Calculations on an In atom (with a share of the trapped electrons; neighbours O at 2.14, 2.19, 2.26 and 2.43 Å; nearest metal Ga at 2.67 Å; 2.54 Å from the defect) at interstitial H (charge -1; as a hydroxyl; nearest metals Ga at 2.4 Å, In at 2.5 Å, Zn at 2.6 Å, In at 2.6 Å and Ga at 3.5 Å) in amorphous InGaZnO4 (cooled at 3 K/ps) with DFT (r2SCAN) (remark: not checked against measurements; a learned potential made the glass; metals trap two of the electrons, and in HSE06 such forms are almost never as stable as charge +1; includes a lasting rearrangement of the glass; without the cell's charged background, about 0.2 eV higher per unit of positive charge; with the core hole its sign may differ) yield an initial-state In 1s core-level binding energy shift relative to the In average in the defect-free film of 0.38 eV and an In 1s binding energy shift without final-state effects, relative to the same atom in the absence of the defect of 0.07 eV.